r2SCAN-D4//ωB97X-D3(BJ) run on the gas-phase dissociative electron attachment e⁻ + RuFCl3 → RuFCl2⁻ + Cl (remark: not checked against measurements; a ground state's spin is unsure) finished: thermochemical onset at 0 K = -0.66 eV
ωB97M-V//ωB97X-D3(BJ) run on the gas-phase dissociative ionization e⁻ + ZrOCl → ZrCl + O⁺ + 2 e⁻ (remark: not checked against measurements; a ground state's spin is unsure) finished: thermochemical onset at 0 K = 21.56 eV
ωB97M-V//ωB97X-D3(BJ) run on gas-phase ion-pair formation e⁻ + AlH(NHtBu) → AlH⁻ + NHtBu⁺ (rearranged) + e⁻ (remark: not checked against measurements) finished: thermochemical onset at 0 K = 7.50 eV
B2GP-PLYP-D3(BJ)//ωB97X-D3(BJ) run on gas-phase dissociative ionization e⁻ + GeMe3(NHtBu) → GeMe2(NHtBu) + CH3⁺ + 2 e⁻ (remark: not checked against measurements) finished: thermochemical onset at 0 K = 13.03 eV